DFT results

Task: estimate the DFT (r2SCAN) result for a regular O atom near the interface of HfO2/SiO2 on Si(001) (1.0 Å into the amorphous SiO2 from interface 1, the upper (001) face of Si against SiO2, total charge +1, reaction: H in a bond of the channel → H on the interface's O) (remark: one path at one site in one model; not checked against measurements).
Answer: reverse activation energy 1.12 eV

Task: estimate the r2SCAN with HSE06 band edges result for a substitutional H impurity at the O site in bixbyite scandium sesquioxide (remark: the host's gap may be too narrow; the carriers probably lie mostly on the host's atoms; this method missed its lab check).
Answer: (+1/0) defect level above the top of the valence band 4.91 eV, donor ionization energy (+1/0) 0.78 eV, acceptor ionization energy (0/−1) 5.21 eV and (0/−1) defect level below the bottom of the conduction band 0.49 eV